Formula, Case, Method, Remark, Computed minimum direct band gap [eV]
ScBiSe₂Te, "nanosheet, two layers, parallel, Te over Sc", HSE06, -, 0.782
boron nitride (BN), "nanosheet, two layers, turned 180°, N over B", HSE06, "doubtful: the step to a band edge, which was taken from another method's bands, may not hold here", 6.091